HI adsorbed on hydroxylated monoclinic ZrO2(-111), with 4.5 bridging OH per nm², coverage 0.75 per nm², intact
functional: r2SCAN+rVV10
remark: at best metastable, as a reacted form is lower in r2SCAN+rVV10
Q$_{Bader}$(adsorbate), net: 0.03 e
vacuum level shift upon adsorption: -0.17 eV

hydroxylated wz-ZnO(0001) (5.6 μ-OH nm⁻²), surface Zn atom (bonded to 4 O; 1.4 Å below the surface's top heavy atom; one of 6 alike)
functional: r2SCAN ΔSCF on r2SCAN+rVV10 geometries
remark: the slab has an unscreened polarization field; the slab's own field lowers the top's lines by roughly 0.2 eV against the substrate's
binding energy offset of the zinc 2p3/2 photoemission peak from the substrate's own peak: 0.31 eV
initial-state part of BE(Zn 2p3/2) − BE(substrate Zn 2p3/2): 0.17 eV

Mo(110)-(2×1) with 0.5 ML of O in threefold hollow sites, surface Mo atom (bonded to 2 O and 10 Mo, and to O and C of the adsorbate; 0.9 Å below the adsorbate-free surface's top heavy atom) beside intact adsorbed CO2, surface coverage 0.89 nm⁻²
functional: r2SCAN+rVV10
shortest Mo–O bond: 2.03 Å
Mo-O bond length (max): 2.12 Å
minimum bond distance r$_{min}$(Mo–Mo): 2.64 Å
maximum bond distance r$_{max}$(Mo–Mo): 3.30 Å
d(Mo–O_ads): 2.27 Å
d(Mo–C_ads): 2.39 Å

the gas-phase ion-pair formation e⁻ + Ru(EtCp)Et → Ru(EtCp)⁺ + C2H5⁻ + e⁻
functional: ωB97M-V//ωB97X-D3(BJ)
remark: not checked against measurements
thermochemical onset at 0 K: 8.89 eV

SiO$_2$(101) surface (α-cristobalite) bearing 4.9 OH/nm² as single silanols, reaction O-SiH3* + H2O + H2O → O-SiH2(OH)* + H2 + H2O (co-reactant's ligand exchange; following O-H* + SiH3(NiPr2) → O-SiH3* + HNiPr2; the grafted Si is bonded to one O of the surface), 1.63 nm² surface cell
functional: transition-state theory on rev-vdW-DF2//r2SCAN+rVV10
remark: r2SCAN+rVV10 missed its lab check on barriers; a higher saddle may lie on the way
log10(k/s⁻¹) from the adsorbed state at 100 °C: -4.6
log10(k/s⁻¹) from the adsorbed state at 200 °C: -1.3
log10(k/s⁻¹) from the adsorbed state at 300 °C: 0.9
log10(k/s⁻¹) from the adsorbed state at 400 °C: 2.4

SiCl$_3$(ads) on Ru(0001)
functional: RPBE//rev-vdW-DF2
remark: the same calculation in rev-vdW-DF2 missed its lab check
E$_f$ [HCl(g)/SiH$_4$(g)/H$_2$(g) reference]: -3.01 eV

N-substituted diamond (Fd-3m, N/(N+C) = 1.56%, N content 2.8×10²¹ cm⁻³), neutral dopants in a periodic supercell, lattice constants fixed at the undoped r2SCAN values, 3m site symmetry, without SOC
functional: r2SCAN meta-GGA
remark: not checked against measurements
calculated bandgap of the undoped material: 4.331 eV

the gas-phase dissociative ionization e⁻ + BCl2(NH2) → BCl(NH2)⁺ + Cl + 2 e⁻
functional: B2GP-PLYP-D3(BJ)//ωB97X-D3(BJ)
remark: not checked against measurements
thermochemical onset at 0 K: 11.90 eV

hydroxylated monoclinic HfO2(-111), with 2.3 terminal OH and 2.3 bridging OH per nm², C atom (in C12H14Hf; bonded to 3 C and Hf; C-C 1.41 to 1.49 Å, C-Hf 2.62 Å) of the adsorbed product of the step O-H* + O-Hf(MeCp)2(OMe)* → (O)2Hf(MeCp)2* + MeOH (earlier: Hf(MeCp)2Me(OMe) binds at O-H and loses Me as CH4), coverage 0.76 per nm²
functional: r2SCAN ΔSCF on r2SCAN+rVV10 geometries
remark: not checked against measurements; the product may have lower forms
core-level C 1s binding-energy shift (relative to C bonded to 3 C and Hf in gaseous Hf(MeCp)2Me(OMe)): -0.14 eV
initial-state part of the C 1s shift (relative to C bonded to 3 C and Hf in gaseous Hf(MeCp)2Me(OMe)): 0.77 eV
final-state (screening) part of the C 1s shift (relative to C bonded to 3 C and Hf in gaseous Hf(MeCp)2Me(OMe)): -0.91 eV

polar orthorhombic (Pca21) Hf0.5Zr0.5O2, (011) film at +2% biaxial strain, one quasi-random Hf16Zr16O64 cell
functional: r2SCAN+rVV10
average Z*$_{Born}$(Hf): 5.24 e
average Z*$_{Born}$(Zr): 5.32 e
average Z*$_{Born}$(O): -2.64 e

amorphous oxide with a metal composition of In:Ga:Zn = 1:1:4, In atom (neighbours O at 2.07, 2.10, 2.10, 2.24 and 2.33 Å; nearest metal Zn at 3.06 Å; 4.61 Å from the defect) at an O vacancy (charge +1; the missing O was bonded to 2 Ga and 1 Zn; nearest metals Ga at 1.6 Å, Zn at 1.8 Å, Ga at 2.0 Å, Ga at 3.3 Å and Ga at 3.4 Å)
functional: LAK on r2SCAN geometries
remark: a learned potential made the glass; it may ionize in a larger cell; this form is never the stable one in HSE06
s contribution to the local spin moment in the PAW sphere: 0.010 electrons
on-site p spin magnetisation within the PAW radius: 0.005 electrons
local d spin magnetization in the PAW sphere: 0.000 electrons

bare (110) face of tungsten, reaction [C4H12NSi]* + Mo(NtBu)2(NMe2)2 → NMe2* + [C4H12NSi]Mo(NtBu)2(NMe2)* (Mo(NtBu)2(NMe2)2 = bis(tert-butylimido)bis(dimethylamido)molybdenum) at a full inhibitor layer of bis(dimethylamino)dimethylsilane (bound by SiMe2(NMe2)2 → SiC4H12N* + C2H6N*; 1.3 per nm²), 1.48 nm² supercell
functional: r2SCAN+rVV10
Bader partial charge on the reacting W atom in the transition-state structure: 0.18 e
Bader partial charge on the reacting Mo atom in the transition-state structure: 2.21 e

4H-SiC, $\mathrm{Pd_{Si}}$ center, h configuration on the Si sublattice, M(q = +1) = 1 μ_B, M(q = 0) = 2 μ_B
functional: HISS
remark: such values missed their lab check
reorganization energy in charge state +1, from the optimized geometry of charge state 0: 0.31 eV
dimensionless Huang–Rhys coupling constant S for the defect relaxing in charge state +1 from its charge 0 geometry: 4.9
effective phonon energy at charge +1, +1/0 configuration coordinate: 53 meV
reorganization energy in charge state 0, from the optimized geometry of charge state +1: 0.33 eV
dimensionless Huang–Rhys coupling constant S for the defect relaxing in charge state 0 from its charge +1 geometry: 5.1
effective phonon energy at charge 0, +1/0 configuration coordinate: 56 meV

gaseous SiOCl(OH)⁻, doublet, anion of: chloro(hydroxo)oxosilicon
functional: ωB97X-D3(BJ)
Hirshfeld partial charge on silicon: 0.15 e
Hirshfeld charge of the lone O atom attached to the central Si atom: -0.60 e
Hirshfeld partial charge on chlorine: -0.31 e
OH group charge (Hirshfeld): -0.23 e
Hirshfeld spin population on the Si atom: 0.66
net Hirshfeld spin population at the lone O ligand of the central Si: 0.14

the aqueous cleavage of the Ti-N bond of Ti(NH2)3-NHTi(NH2)3 (a cluster model of a nitrogen-rich nitride of Ti) by water, 3 further explicit waters, in pure water, hydrolysis
functional: ωB97M-V/SMD//B3LYP-D4
remark: this method missed its lab check; the metal has fewer neighbors than in many solids, so may react far more easily than its film; the metal may hold too few waters; ωB97M-V's barriers on metals are below measured ones; forms with a further bridge, which can be much lower, were left out
Gibbs free energy barrier at 25 °C (largest rise from the reactants or any preceding minimum): 32.8 kJ/mol
log10 of the pseudo-first-order Eyring rate constant per bond in s⁻¹ at 25 °C in pure water: 7.0

non-polar orthorhombic (Pbcn) HfO2 with uncompensated vacancies on 3.12% of the O sites, epitaxially constrained to the polar phase's 0% biaxially strained (001) plane, in its own most stable orientation, Hf$_{32}$O$_{62}$ cell
functional: DFT (PBEsol)
remark: not checked against measurements
total energy relative to the ferroelectric orthorhombic (Pca2_1) film: 105.3 meV per formula unit

lone vanadium atom on a free-standing one-layer 1T-ZrS$_2$ membrane with one missing S atom in the top face, adatom binding site reached from the lower side
functional: r2SCAN+rVV10
remark: this method missed its lab check
out-of-plane position relative to the sheet centre plane: -1.89 Å

c-BN, $\mathrm{H_{i}}$ center, charge +1, Cs symmetry, local vibrational mode: the highest of 2, mainly a stretch of N-H
functional: RPBE at r2SCAN's lattice
remark: rough, as the stretch pulls hard on its neighbours
mode frequency (harmonic): 3381 1/cm

gaseous AsO, name: arsenic monoxide
functional: ωB97X-D3(BJ)
zero-point vibrational energy: 0.066 eV
vibrational wavenumber in the harmonic approximation: 1060 1/cm

amorphous InGaZnO4 with 6.9 OH per nm², N atom (bonded to 2 C and Hf, and to Ga of the surface) of intact adsorbed Hf(NMe2)4, coverage 0.86 per nm²
functional: r2SCAN ΔSCF on r2SCAN+rVV10 geometries
remark: not checked against measurements; one small patch, and a learned potential made the glass; the surface is metastable, as it has a lower form
N 1s binding energy minus that of N bonded to 2 C and one Hf in Hf(NMe2)4 gas: 0.44 eV
initial-state component of the N 1s XPS chemical shift with respect to N bonded to 2 C and Hf in gaseous tetrakis(dimethylamido)hafnium: 1.36 eV
ΔBE_final-state(N 1s) vs. N bonded to 2 C and Hf in Hf(NMe2)4(g): -0.92 eV

t-ZrO$_2$:Mg (P42/nmc) with 6.25% Mg on the cation sublattice and 3.12% charge-compensating V_O on the O sublattice, lattice-matched to the polar phase's (001) plane under -2% biaxial strain, own minimum-energy orientation, cation disorder from a single Zr$_{30}$Mg$_2$O$_{62}$ SQS
functional: r2SCAN+rVV10
effective coordination number of magnesium: 5.0
d$_{mean}$(Mg), bond length: 2.063 Å
effective coordination number of zirconium: 6.7
d$_{mean}$(Zr), bond length: 2.147 Å
effective coordination number of oxygen: 3.4
d$_{mean}$(O), bond length: 2.144 Å

free-standing (010) slab of polar orthorhombic (Pca21) Hf$_{0.5}$Zr$_{0.5}$O$_2$ with 2 cation layers, P ∥ c, alt. Hf/Zr planes, O swapped for 2 F on both sides, 2× per side per 27 Å²
functional: HSE06 on r2SCAN+rVV10 geometries
remark: not checked against measurements
polymorph energy of the bulk from which the slab was cut, measured from the monoclinic (P21/c) bulk: 66.5 meV per cation

bare TiN(100), reaction [C6H6N]* + Ru(C6H6)(chd) → [C6H6N]Ru(C6H6)* + chd (Ru(C6H6)(chd) = (benzene)(1,3-cyclohexadiene)ruthenium) at a full inhibitor layer of aniline (bound by aniline → C6H6N* + ½ H2; 4.5 per nm²), less one molecule per cell,, 1.78 nm² cell, gas at 10 Pa
functional: transition-state theory on optB88-vdW//r2SCAN+rVV10
remark: not checked against measurements; a spectator ligand has slipped on or left its metal; an unconfirmed saddle; its electronic state is in doubt; the separated products may be too high; with estimated vibrations
log10 of the site-normalised net rate (s⁻¹) at 150 °C, parallel reactions not considered: -19.8
log10 of the site-normalised net rate (s⁻¹) at 250 °C, parallel reactions not considered: -16.3
log10 of the site-normalised net rate (s⁻¹) at 350 °C, parallel reactions not considered: -13.8

adlayer of PtCp on Si-terminated PtSi(011) (axes b < a < c), surface cell area 1.58 nm²
functional: RPBE//rev-vdW-DF2
remark: not checked against measurements
mean formation energy per adsorbate at 0.6 per nm², against Pt(s), CH$_4$(g) and H$_2$(g): 5.93 eV
mean formation energy per adsorbate at 1.9 per nm², against Pt(s), CH$_4$(g) and H$_2$(g): 6.20 eV
mean formation energy per adsorbate at 2.5 per nm², against Pt(s), CH$_4$(g) and H$_2$(g): 6.26 eV
mean formation energy per adsorbate at 3.2 per nm², against Pt(s), CH$_4$(g) and H$_2$(g): 6.31 eV
mean formation energy per adsorbate at 5.1 per nm², against Pt(s), CH$_4$(g) and H$_2$(g): 7.07 eV

ring-opening step cyclo[C(CH)CCCHCH]* → CHC(C)CHCHC* on the Si-terminated NiSi$_2$(111) surface
functional: harmonic transition-state theory on optB88-vdW//rev-vdW-DF2
remark: the same calculation in rev-vdW-DF2 missed its lab check on barriers; the surface itself rearranges; the saddle has no imaginary mode on a rigid slab
log₁₀ of the backward rate constant k$_b$ (s⁻¹) at 300 °C: 2.9

wurtzite GaN with Y on 16.7% of the cation sites, (0001) film at -3% biaxial strain, one quasi-random Ga40Y8N48 cell, uniform polarization reversal through the layered hexagonal structure
functional: HSE06 on r2SCAN+rVV10 geometries
remark: not checked against measurements
energy barrier for polarization reversal: 539.1 meV per formula unit

B2 RuAl, $\mathrm{Sn_{Ru}}$ center
functional: r2SCAN meta-GGA
remark: not checked against measurements
Ω$_{rel}$: 8.5 Å3
formation energy sensitivity to equibiaxial tensile strain in the (001) plane, ∂E$_{form}$/∂ε: -126 meV/%
slope of defect formation energy vs. axial tensile strain, uniaxial stress in the [100] direction: -43 meV/%

the gas-phase reaction Y(OiPr)3 → Y(OH)(OiPr)2 + propene
functional: r2SCAN-D4//PBE0-D3(BJ)
remark: not checked against measurements
single-step barrier height in enthalpy at 298 K: 262.3 kJ/mol

H$_2$O on β-Si$_3$N$_4$(0001) (6.0 Cl/nm², 6.0 NH/nm²), molecular adsorption, coverage 0.67 nm⁻²
functional: rev-vdW-DF2//r2SCAN+rVV10
remark: not checked against measurements; at best metastable, as a reacted form is lower in r2SCAN+rVV10
electronic adsorption energy ΔE$_{ads}$, exothermic negative: -0.13 eV

fluorinated In$_2$O$_3$(111) surface of the bixbyite phase at a F coverage of 3.4 nm⁻², ligand transfer F* + SiHCl(CH3)2 → H* + SiFCl(CH3)2, which hands H to a top In atom (originally bonded to 3 O and 3 F), 1.78 nm² surface cell
functional: HSE06-D3(BJ)//r2SCAN+rVV10
remark: r2SCAN+rVV10 missed its lab check on barriers
activation barrier relative to the adsorbed state: 0.89 eV
apparent activation barrier relative to the separated reactants: 0.31 eV
E$_a$,rev (from the adsorbed products): 0.92 eV
max_(i<j) (E$_j$ − E$_i$) along the reaction path, including desorption: 0.89 eV

one Ti atom on free-standing monolayer 1H-WSe2 with a vacancy of one W and all its six Se neighbours
functional: r2SCAN+rVV10
remark: this method missed its lab check; includes a lasting relaxation of the sheet; the empty opening is metastable
−ΔE$_{ads}$ at the most stable site, relative to the free atom: 6.69 eV
energy at the most stable site relative to bulk Ti: -1.81 eV
most favorable site energy, adatom on the perfect sheet as reference: -5.14 eV

wet-etch step in which HF and H$_3$O⁺ in water jointly break the Si-O bond of the SiO$_2$ cluster model Si(OSiH$_3$)(OH)$_2$-OSiH$_3$, explicit solvation by 3 extra waters, 1 molar etchant in preassociated form, associative channel
functional: DLPNO-CCSD(T)/CBS//B3LYP-D4 plus ωB97M-V/SMD solvation
remark: this method missed its lab check
ΔG$_{RC}$ relative to isolated reactants (T = 25 °C): 35.5 kJ/mol
G(TS1) − ΣG(isolated reactants) at 25 °C (Si–F bond formation and 3 H transfers): 78.1 kJ/mol
free energy of intermediate 1 (adduct) at 25 °C with respect to the separated reactants: 20.7 kJ/mol
Gibbs free energy of the second transition state (H transfer) relative to the separated reactants at 25 °C: 59.4 kJ/mol
Gibbs free energy of the second intermediate (adduct) relative to the separated reactants at 25 °C: 50.6 kJ/mol
G$_{rel}$ of the 3rd TS (H transfer, T = 25 °C, zero at separated reactants): 54.1 kJ/mol